When InBi3Te3 [R3m] is calculated with GFN1-xTB (tight binding), the V/N is 30 Å³/atom.
We ran PET-OMat-S (machine-learned potential) on monoclinic GeSi₅Sn₂ [Pm] and found that its V/N is 24 Å³/atom.